First-principles data

SrPt2Ag3 [P6/mmm]; PBEsol; elastic stiffness constant C33 225.8 GPa; elastic stiffness constant C44 48.48 GPa; ħω_p (directional average) 5.394 eV; in-plane Drude plasma frequency 4.774 eV; bare c-axis plasma frequency ω_p,c 6.460 eV; ρ × λ (directional average) 14.25 10⁻¹⁶ Ω m²
CaCo₂SiSn [I4mm, tetragonal]; PBEsol; elastic stiffness constant C33 137.3 GPa; elastic stiffness constant C44 64.52 GPa; ν (Hill average) 0.257; speed of sound (longitudinal, polycrystalline) 5.427 km s⁻¹; polycrystalline shear wave velocity 3.104 km s⁻¹; Debye characteristic temperature from elastic data 401.0 K
magnesium lead sulfide Mg₂Pb₃S₅ [R3̄m, rhombohedral]; PBEsol; elastic stiffness constant C33 110.9 GPa; elastic stiffness constant C44 48.04 GPa; ν (Hill average) 0.278; speed of sound (longitudinal, polycrystalline) 4.246 km s⁻¹; polycrystalline shear wave velocity 2.354 km s⁻¹; Debye characteristic temperature from elastic data 277.2 K
yttrium copper boride YCu₃B₂ [P6/mmm, hexagonal]; PBEsol; elastic stiffness constant C33 210.8 GPa; elastic stiffness constant C44 108.7 GPa; ħω_p (directional average) 5.953 eV; in-plane Drude plasma frequency 5.497 eV; bare c-axis plasma frequency ω_p,c 6.773 eV; ρ × λ (directional average) 8.285 10⁻¹⁶ Ω m²
lithium indium telluride LiInTe₂ [P3̄m1, trigonal]; GAM; elastic stiffness constant C33 37.81 GPa; elastic stiffness constant C44 3.11 GPa; ν (Hill average) 0.396; speed of sound (longitudinal, polycrystalline) 2.452 km s⁻¹; polycrystalline shear wave velocity 1.017 km s⁻¹; Debye characteristic temperature from elastic data 110.0 K
TiZr₂Se₃Te₃ [P3m1, trigonal]; r²SCAN+rVV10; elastic stiffness constant C33 37.88 GPa; elastic stiffness constant C44 12.51 GPa; ν (Hill average) 0.214
yttrium silver sulfide YAgS₂ [P4̄2₁m, tetragonal]; PBEsol; elastic stiffness constant C33 95.21 GPa; elastic stiffness constant C44 32.37 GPa; ν (Hill average) 0.299; speed of sound (longitudinal, polycrystalline) 4.716 km s⁻¹; polycrystalline shear wave velocity 2.526 km s⁻¹; Debye characteristic temperature from elastic data 304.4 K
Cu₂SrSiS₄ [I4̄2m, tetragonal]; PBEsol; elastic stiffness constant C33 56.02 GPa; elastic stiffness constant C44 25.99 GPa; ν (Hill average) 0.351; speed of sound (longitudinal, polycrystalline) 4.857 km s⁻¹; polycrystalline shear wave velocity 2.325 km s⁻¹; Debye characteristic temperature from elastic data 290.9 K
SrTiPt2Ga [I-4m2]; PBEsol; elastic stiffness constant C33 181.7 GPa; elastic stiffness constant C44 33.79 GPa; ν (Hill average) 0.387; speed of sound (longitudinal, polycrystalline) 3.845 km s⁻¹; polycrystalline shear wave velocity 1.651 km s⁻¹; Debye characteristic temperature from elastic data 205.8 K
SrCo₂Pb₂ intermetallic [I4/mmm, tetragonal]; HSE06; elastic stiffness constant C33 104.7 GPa; elastic stiffness constant C44 33.31 GPa; ν (Hill average) 0.272; speed of sound (longitudinal, polycrystalline) 3.530 km s⁻¹; polycrystalline shear wave velocity 1.975 km s⁻¹; Debye characteristic temperature from elastic data 232.8 K
KZn4P2As [P4/mmm]; PBEsol+SOC; elastic stiffness constant C33 56.13 GPa; elastic stiffness constant C44 8.22 GPa; ν (Hill average) 0.305; speed of sound (longitudinal, polycrystalline) 3.759 km s⁻¹; polycrystalline shear wave velocity 1.992 km s⁻¹; Debye characteristic temperature from elastic data 243.6 K
Ti₄SiC₂As [P6̄m2, hexagonal]; PBEsol; elastic stiffness constant C33 302.8 GPa; elastic stiffness constant C44 156.1 GPa; ν (Hill average) 0.267; speed of sound (longitudinal, polycrystalline) 7.729 km s⁻¹; polycrystalline shear wave velocity 4.355 km s⁻¹; Debye characteristic temperature from elastic data 617.2 K